Simulation summary

Ir3Al4 [R-3m], neutral Al vacancy (11-fold site), 28-atom cell, Al-rich by HSE (remark: doubtful: it includes the strain energy of another functional's geometry) -> energy of formation 4.11 eV
Fe2IrCo5 [I4/mmm], neutral cobalt-on-iron antisite (CoFe), 32 atoms/cell by GGA-PBEsol -> electronic density of states near the Fermi level (within about 0.4 eV) 1.087 states/eV per atom, DOS spin polarization near EF -58.29 %, net spin magnetic moment per cell 59.71 μB, maximum site-projected spin moment 2.744 μB
ZrTeSe4 [P2/m], free-standing 2D crystal, 2-layer slab by SevenNet-0+D3(BJ) (machine-learned potential) -> cleaving energy 0.34 J/m2
Li2VGeO5 [P4/nmm], magnesium on the lithium site (Mg_Li), with 12.5% magnesium by r²SCAN -> calculated largest energy gap near the Fermi level 1.755 eV, calculated energy gap between occupied and unoccupied states 0.000 eV
Sc2Sb2STe5, free-standing 2D crystal by LDA (remark: doubtful) -> conduction band minimum below the vacuum level 4.60 eV
Ti3Nb2Cr2 [C2/m] by LDA (remark: doubtful: it includes the strain energy of another functional's geometry) -> formation enthalpy 0.09 eV/atom
V3Cr4W [Im-3m] by GGA-PBEsol -> average volume per atom 12.4 A^3/atom
TiPd5Cu2 [I4/mmm] by GGA-PBEsol -> formation enthalpy -0.40 eV/atom